At the anisotropic Eliashberg theory in PBEsol level, MS2-BLi [P63/mmc] shows a Tc obtained by solving the anisotropic Eliashberg equations of 11.8 K.
According to anisotropic Eliashberg theory in PBEsol, BaAlSi [P-6m2] has a Tc obtained by solving the anisotropic Eliashberg equations of 3.7 K.
At the anisotropic Eliashberg theory in PBEsol level, Ac2AgCd [Fm-3m] shows a Tc obtained by solving the anisotropic Eliashberg equations of 2.6 K.
At the anisotropic Eliashberg theory in PBEsol level, Mg2PdPrSn [I4/mmm] shows a Tc obtained by solving the anisotropic Eliashberg equations of 0.0 K.
According to anisotropic Eliashberg theory in PBEsol, Si2Th3 [P4/mbm] has a Tc obtained by solving the anisotropic Eliashberg equations of 0.4 K.
According to anisotropic Eliashberg theory in PBEsol, La3Te2I2 [R-3m] has a Tc obtained by solving the anisotropic Eliashberg equations of 0.8 K.
According to anisotropic Eliashberg theory in PBEsol, ClZr [P-3m1] has a Tc obtained by solving the anisotropic Eliashberg equations of 10.0 K.
According to anisotropic Eliashberg theory in PBEsol, CaMg [Pm-3m] has a Tc obtained by solving the anisotropic Eliashberg equations of 0.0 K.